amorphous Ga0.9Sr0.1O1.45 on GaN by r2SCAN with hybrid band edges (remark: a learned potential made the glass; this method failed a lab check: barrier for electrons) → conduction band offset ΔEc (positive if lower in GaN) 0.605 eV
monolayer antimonene supported on Ni(100) by r2SCAN+rVV10 with HSE06 band edges (remark: this method failed a lab check: a barrier's change between two contacts, against spectra) → Ec − EF at the interface 0.934 eV, EF − Ev at the interface 0.535 eV
O as an interstitial at the interface of NiSi(101) on Si(111), 1.95×10¹⁴ per cm² by DFT (r2SCAN) (remark: another sort of site lies lower; an idealized interface; this method failed its lab check) → Schottky barrier height for electrons, φBn 0.38 eV, p-type Schottky barrier height 0.40 eV
Ta3Sb on 4H-SiC(000-1) by r2SCAN with HSE06 band edges (remark: this method failed its lab check) → Ec − EF at the interface 1.29 eV, EF − Ev at the interface 1.85 eV
monolayer SnO supported on TiC(100) by r2SCAN+rVV10 with HSE06 band edges (remark: this method failed a lab check: a barrier's change between two contacts, against spectra) → Ec − EF at the interface 1.37 eV, EF − Ev at the interface 2.618 eV
a-Al0.8Ca0.2O1.2N0.13/GaN heterojunction by r2SCAN with hybrid band edges (remark: a learned potential made the glass; this method failed a lab check: barrier for electrons) → conduction band offset ΔEc (positive if lower in GaN) 2.204 eV
Pb(111) in contact with LaScO3(001) by r2SCAN+rVV10 with HSE06 band edges → Ec − EF at the interface 2.41 eV
Pt2Si on Si(110), with segregated Al by r2SCAN with HSE06 band edges (remark: this method failed its lab check) → Ec − EF at the interface 0.70 eV, EF − Ev at the interface 0.42 eV
AlB2-type YSi2(10-11) deposited on SrTa2O6(100) by r2SCAN+rVV10 with HSE06 band edges (remark: this method failed a lab check: a barrier's change between two metals on one substrate) → Ec − EF at the interface 0.49 eV, EF − Ev at the interface 4.31 eV
Cd on ZnTe(110) by r2SCAN with HSE06 band edges (remark: this method failed a lab check: a barrier's change between two contacts on one III–V crystal; this method failed a lab check: a barrier's change between two nitrides or other such compounds on Si or Ge) → Ec − EF at the interface 1.27 eV, EF − Ev at the interface 0.69 eV
HfN(100) deposited on Ba5Sb4(001) by r2SCAN+rVV10 with HSE06 band edges (remark: this method failed a lab check: a barrier's change between two metals on one substrate) → Ec − EF at the interface 0.19 eV, EF − Ev at the interface 0.52 eV
V3Rh on AlP(110) by r2SCAN with HSE06 band edges (remark: this method failed its lab check) → Ec − EF at the interface 0.74 eV, EF − Ev at the interface 1.52 eV
IrGe on InGaP2(001) by r2SCAN with HSE06 band edges (remark: this method failed a lab check: a barrier's change between two contacts on one III–V crystal; this method failed a lab check: a barrier's change between two nitrides or other such compounds on Si or Ge) → Ec − EF at the interface 0.92 eV, EF − Ev at the interface 0.81 eV
a-ZrO2/InP heterojunction by r2SCAN with hybrid band edges (remark: a learned potential made the glass; this method failed its lab check) → conduction band offset ΔEc (positive if lower in InP) 2.071 eV, valence band offset ΔEv (positive if lower in ZrO2) 2.048 eV
Ru2Si on F-terminated diamond(001) by r2SCAN with HSE06 band edges (remark: this method failed its lab check) → Ec − EF at the interface 1.60 eV, EF − Ev at the interface 3.70 eV
ScIr on AlN(000-1) by r2SCAN with HSE06 band edges (remark: this method failed its lab check) → Ec − EF at the interface 2.67 eV, EF − Ev at the interface 2.94 eV